r²SCAN, against HSE06's band edges gives a Pb dopant on a Bi site in Bi2(SeO3)2(SeO4) (#15) an ionisation energy of the defect's deepest level with respect to the closer band edge of 1.22 eV and an acceptor level above the VBM of 1.22 eV.
r2SCAN predicts that a H interstitial defect in ZnIn2GeN4 (#121) (remark: may include the filling of a band) has a binding energy of an extra hydrogen atom to the host lattice of -0.71 eV.
r2SCAN predicts that the (102) surface of stannite Cu2HgSiTe4 (I-42m) (remark: on (102), with the saddle 0.16 eV below the gas) has a DFT-r2SCAN reaction barrier for H2O dissociation starting from the free molecule and clean surface of 0.00 eV.
r2SCAN gives the (100) surface of AgSi26C27 (F-43m) an E_surf of 3.17 J m-2.
r2SCAN gives ZrMo2Al4 (#139) a shear elastic modulus of 90 GPa and a Young's modulus of elasticity of 226 GPa.
a learned potential, on slabs that it relaxed and DFT didn't gives perovskite LaYO3 an average surface energy of the equilibrium crystal shape from slabs relaxed with a machine-learned potential rather than DFT of 1.32 J m-2, a Wulff area fraction of the main facet family from slabs relaxed with a machine-learning potential but not with DFT of 60 %, an equilibrium crystal shape (ECS) flatness (slabs relaxed by ML potential, not DFT) of 1.01, an elongation of the Wulff polyhedron based on surface slabs relaxed by a machine-learned force field instead of DFT of 1.03 and a Wulff shape sphericity (MLIP-relaxed slabs, no DFT relaxation) of 0.93.
HSE06 gives PbSb4Te7 (P-3m1) a theoretical minimum direct band gap of 0.33 eV and a theoretical Eg (with SOC) of 0.16 eV.
r²SCAN+rVV10 predicts that FeP4 (C2221) (remark: no self-trapped carrier was found) has an energy gain upon hole self-trapping of 0.00 eV.
HSE06 predicts that delafossite AgScO2 (#166) has a static k value of 11.4.
r2SCAN gives Rh as a dilute alloying solute in Zr2TiN (#71) a solution enthalpy ΔH_sol of rhodium of 0.66 eV, an E_sol(Rh) at the solubility limit of 2.51 eV and a relaxation volume of the Rh solute of -3.8 Å³.
r²SCAN+rVV10 gives AgSeO3 (#12) a formation energy of -0.56 eV/atom.
r2SCAN predicts that Mg3CdSe4 (#31) has a K0 of 50 GPa.